First-principles data

At the r²SCAN level, Cu2ZnGeTe4 [Fmm2] shows a cell volume per atom of 27 Å³ per atom.
According to HSE06, PbGeSi4N8 [I-4] (+1.5% shear strain between [100] and [001]) has a conduction-band effective mass of 0.43 m₀.
According to SCAN+rVV10, ordered InTe0.5Se0.5 [Fmmm] (-2.25% (010) biaxial strain, out-of-plane dimension fixed) has an energy relative to the unstrained structure of 7.300 meV atom⁻¹ and an average in-plane stress (tensile positive) of -1.780 GPa.
Experiment gives PbO2 (P42/mnm) an optical gap of 1.7 eV (β). At the HSE12s level, beta-PbO2 (remark: doubtful: the gap is so narrow that the bands may be crossed or inverted) shows a computed electronic band gap of 0.1 eV.